Task: estimate the GFN1-xTB (tight binding) result for Sb(S) in a sheet of TiSSe (1 in 12).
Answer: calculated largest E_g near the Fermi energy 0.477 eV and calculated gap between the highest occupied and lowest unoccupied levels 0.000 eV

Task: estimate the PET-OMAD-S (machine-learned potential) result for a (010)-oriented surface of ordered Sb2S1.5Te1.5 (space group C2/m, No. 12) (4.1 Å film).
Answer: surface energy 0.18 J/m^2

Task: estimate the DFT (r2SCAN) result for Cu substituting for Cd in NaCdSb (space group Pnma) (1 in 8).
Answer: lattice parameter along the a axis 7.919 angstrom, unit-cell parameter b 4.694 angstrom, lattice parameter c 8.433 angstrom, average distance from the dopant site to its 4 nearest neighbors 2.735 angstrom and volumetric strain based on volume per atom -2.999 %

Task: estimate the PBE+D3(BJ) result for Sn(Se)^{×} in SnSSe (space group Imma, No. 74) (24-atom cell, from the pure elements).
Answer: ΔE_f 0.75 eV

Q: What does PET-MAD-S 1.6 (machine-learned potential) give for Cd substituting for Zn in NaTl-type LiZn (space group Fd-3m) (1 in 16)?
A: The ΔE_sub is -0.05 eV.

Task: estimate the DFT (LDA) result for a sheet of WMoS2Se2 (space group Pm) (3 layers).
Answer: electron affinity χ 4.36 eV

Q: What does SCAN give for a neutral P-on-Al antisite in In2AlP3 (space group P3m1) (24-atom cell, from the pure elements)?
A: The ΔE_f is 3.19 eV.

Task: estimate the DFT-PBE result for a (100)-oriented surface of ordered Hf0.5Zr0.5Si0.5Ge0.5 (space group Pmn21, No. 31) (7.6 Å film).
Answer: vacuum work function 3.53 eV

Q: What does PBE+D3(BJ) give for a (11-20)-oriented surface of Ba2OS (space group R-3m, No. 166) (6.2 Å film)?
A: The IP is 2.79 eV.

Q: What does DFT-PBE give for Mg2CdO3 (space group P-3m1, No. 164)?
A: The lattice parameter along the a axis is 3.118 angstrom, the lattice parameter c is 7.787 angstrom, the ρ is 5.294 g/cm3, the ⟨d_NN⟩ is 2.182 angstrom and the separation of the closest pair of atoms is 2.141 angstrom.

Task: estimate the DFT-PBEsol result for the (11-20) surface of WMo6 (space group R-3) (5.9 Å film).
Answer: vacuum work function 4.35 eV

Task: estimate the DFT-PBEsol result for a neutral Al vacancy (site 5 of 5) in Al5PAs4 (space group R3m) (30-atom cell) (remark: doubtful: the moment doesn't fit the electron count, so bands are partly filled on this k-mesh).
Answer: net spin magnetisation per cell 0.688 μ_B and highest spin magnetic moment among all atomic sites 0.190 μ_B

Task: estimate the DFT-PBEsol result for a (100)-oriented surface of CoNiCu (space group Imm2, No. 44) (6.1 Å film).
Answer: net spin moment 0.81 μ_B/atom

Task: estimate the AM05 result for Zr(Nb) in AlB2-type NbB2 (1 in 8).
Answer: ΔE_sub -0.80 eV

Q: What does DFT-PBE give for CoAl4 (space group R-3m)?
A: The atomic volume is 14.8 A^3/atom.

Task: estimate the DFT-PBEsol result for a (100)-oriented surface of ordered ZnSe0.5Te0.25S0.25 (space group I-42m, No. 121) (14.2 Å film).
Answer: surface energy 0.86 J/m^2

Q: What does MACE-MPA-0 (machine-learned potential) give for LaYTa2O8 (space group C2, No. 5)?
A: The atomic volume is 13.3 A^3/atom.

Q: What does DFT-PBE give for the (100) surface of CoAuAs2S2 (space group P21) (17.6 Å film)?
A: The vacuum work function is 4.88 eV.

Q: What does DFT (r2SCAN) give for the (110) surface of NbRh (space group P4/mmm) (8.0 Å film)?
A: The vacuum work function is 4.38 eV.

Q: What does DFT (r2SCAN) give for LuGaO3 (space group R3c) (remark: doubtful: it includes the strain energy of another functional's geometry)?
A: The ΔH_f is -2.91 eV atom⁻¹.

Q: What does MACE-MPA-0 (machine-learned potential) give for a (110)-oriented surface of RuFe2Ni (space group P4/mmm, No. 123) (4.2 Å film)?
A: The surface energy is 1.86 J/m^2.

Q: What does LDA+SOC give for an atomically thin sheet of 1T-HfSe2 (2 layers)?
A: The electron affinity χ is 5.29 eV.

Task: estimate the DFT (r2SCAN) result for a (001)-oriented slab of AgCl (about 11 Å thick).
Answer: IP 5.80 eV

Q: What does PET-OMat-S (machine-learned potential) give for TaNbP2 (space group Pc)?
A: The B_0 is 197 GPa.